1. Al4FeSc2Ge2 [I4/mmm]: PET-OMat-S (machine-learned potential) incompressibility 91 GPa
2. CoFe3Mn2Sc2C2 [Fmmm]: PET-OMat-S (machine-learned potential) incompressibility 179 GPa
3. Zn6Au2CaSr3 [Pm]: PET-OMat-S (machine-learned potential) incompressibility 32 GPa
4. ZnCd3Te4 [Pmc21]: PET-OMAD-S (machine-learned potential) incompressibility 42 GPa
5. Cu2Au5 [C2/c]: EAM (force field) incompressibility 201 GPa
6. Tl4HgS2 [P-1]: PET-MAD-S 1.6+D3(BJ) (machine-learned potential) incompressibility 13 GPa
7. MnCrIr6 [P-6m2]: r²SCAN incompressibility 285 GPa
8. Ta2S3 [P21/m]: GGA-PBEsol incompressibility 110 GPa
9. SrPdCuGe2 [I-4m2]: GGA-PBEsol incompressibility 85 GPa
10. Rb4SeTe [R-3m]: r²SCAN incompressibility 14 GPa
11. Sc3C [Immm]: HSE incompressibility 73 GPa
12. Mg4Pt2Ga3 [C2/m]: MACE-MPA-0 (machine-learned potential) incompressibility 71 GPa
13. Cu4ZnCdGe2S2Se6 [Cm]: MACE-MPA-0+D3(BJ) (machine-learned potential) incompressibility 68 GPa
14. AlIrRuTi [F-43m]: GGA-PBEsol incompressibility 246 GPa
15. Sn4CuCo [R-3m]: SevenNet-l3i5 (machine-learned potential) incompressibility 70 GPa
16. Cu4PtTa [F-43m]: HSE incompressibility 202 GPa
17. Cu5AgO2 [Cm]: MACE-MPA-0 (machine-learned potential) incompressibility 95 GPa
18. TaZrSi [I4/mmm]: GGA-PBEsol incompressibility 166 GPa
19. MoCo2Cu [I4/mmm]: SevenNet-l3i5 (machine-learned potential) incompressibility 250 GPa
20. Rh12Nb3Hf [Im-3m]: PET-OMAD-S (machine-learned potential) incompressibility 240 GPa
21. CuAlSeTe [I212121]: HSE incompressibility 58 GPa
22. RbLiBr2 [Immm]: GGA-PBEsol incompressibility 17 GPa
23. ZnSi2O5 [Cmcm]: GGA-PBEsol incompressibility 192 GPa
24. AlInO2 [I4mm]: BLYP incompressibility 93 GPa